Calculated properties

HSE06 on r2SCAN geometries predicts that the recoil ejection of Cl from the surface of initially bare amorphous InGaZnO4 surface modified by 0.9 added HCl per nm² (topmost Cl, bonded to 2 Zn atoms of the slab, initial velocity along the outward normal, 1.16 nm² supercell, T = 0 K) (remark: not checked against measurements; not converged with the k-mesh; a learned potential made the glass) has a single-point removal energy of neutral Cl with no geometry optimization of 4.66 eV.
RPBE on r2SCAN geometries gives the recoil ejection of Ti from the surface of bare rutile TiO2(110) (kick along the outward normal to the Ti atom, which has 5 Ti-O bonds to the surface and lies 1.44 Å below the highest atom, 1.15 nm² cell at 0 K) (remark: not checked against measurements; the free atom's calculated spin isn't the real one's) a single-point removal energy of neutral Ti with no geometry optimization of 19.14 eV.
PBEsol on r2SCAN geometries gives the recoil ejection of SiCl from the surface of β-Si3N4(0001) with 6.0 Cl and 6.0 NH per nm² (kick along the outward normal to the group SiCl as a whole, which has 3 Si-N bonds to the surface and whose Si lies 1.80 Å below the highest atom, 1.50 nm² cell at 0 K) (remark: not checked against measurements) a frozen-geometry removal energy E_rem of neutral SiCl of 12.81 eV.
r2SCAN meta-GGA gives the recoil ejection of Cu from the surface of initially clean Cu(111) with 1.5 O atoms added per nm² (0 K, 0.66 nm² cell, Cu kicked outward along the normal, 9 Cu-Cu and 1 Cu-O bonds to the surface, 1.09 Å below the topmost atom) (remark: this method missed its lab check on differences between elements' cohesive energies) a single-point removal energy of neutral Cu with no geometry optimization of 5.18 eV.